First-principles data

| formula | system | method | remark | segregation energy from a substitutional site in bulk Ir (negative if bound) [eV] |
|---|---|---|---|---|
| Ag at the Σ5 symmetric tilt grain boundary on the (310) plane with [001] tilt axis in fcc Ir | substituting for Ir 0.6 Å from the boundary plane, one solute atom per 0.94 nm² | DFT (r2SCAN) | this method missed its lab check | -0.31 |